Computed values

Compound	Space group	System	Functional	Result
Fe4Co2SnSi	P-4m2, no. 115	-	PET-OMat-S (machine-learned potential)	elastic stiffness c44 132.6 GPa; Hill-averaged Poisson ratio 0.309
SrMgAg2Ga2(11-20)	P-3m1, no. 164	9.0 Å film	AM05	electron work function 3.28 eV
Au4CuGa	-	film with its surfaces parallel to the (010) planes, about 11 Å thick ({001} on the underlying tetragonal axes), with Pt for the outermost Au	DFT-HSE06	N(E) within ~0.2 eV of E_F 0.280 states/eV per atom
NiSbTe	P213	(001) surface, 9.4 Å film	SevenNet-0 (machine-learned potential)	specific surface energy 0.30 J/m2